formula  symmetry  case  functional  remark  result
LaLuY2O6  Pm  -1% uniaxial strain along [100]  HSE06+BSE  -  index of refraction n at a wavelength of 589 nm accounting for electron-hole attraction 2.150
Sc2C  P-3m1  -1% biaxial strain in the (0001) plane  r2SCAN meta-GGA  -  lowest optical-branch frequency at the BZ center (negative for an imaginary mode) 206.9 1/cm
YNi2In  P6_3/mmc  -  r2SCAN meta-GGA  -  cell volume per atom 17.6 Å³/atom
Ta3WN4  P-6m2  -  rMS-RPBEl  -  electronic density of states near the Fermi level (within about 0.4 eV) 0.299 states/eV per atom
SrS2  Immm  -  HSE06 hybrid DFT  -  calculated E_g (direct) 2.784 eV
NaScBi2O6  R3  +3% biaxial strain parallel to (0001)  r2SCAN meta-GGA  -  lowest optical-branch frequency at the BZ center (negative for an imaginary mode) 102.6 1/cm
Cu2ZnSiS2Se2  Fmm2  -3% biaxial strain parallel to (001)  DFT-LDA  without LO-TO splitting  top zone-centre optical mode 483 1/cm
MgInAlTe4  I-4  uniaxially strained by +1% along [100]  DFT (PBEsol)  -  calculated E_g (direct) 1.404 eV